Sc2InAlO6 (space group R3), Mo substituting for In, 1 in 4; PBE; total magnetization of the cell 3.001 μ_B; maximum site-projected spin moment 2.252 μ_B
CaCrF$_4$ (space group I4/mcm), neutral vacancy on the F sublattice, periodic cell with 24 atoms; r2SCAN; total magnetization of the cell 17 μ_B; maximum site-projected spin moment 4.172 μ_B
SnGe5N8 (space group R-3m), C substituting for N (next to 4 Ge), 1 in 16; PBE+D3 (remark: doubtful); total magnetization of the cell 0.375 μ_B; maximum site-projected spin moment 0.213 μ_B
zinc-blende GeC (space group F-43m), P substituting for C, 25% P; r2SCAN (remark: doubtful); total magnetization of the cell 0.456 μ_B; maximum site-projected spin moment 0.040 μ_B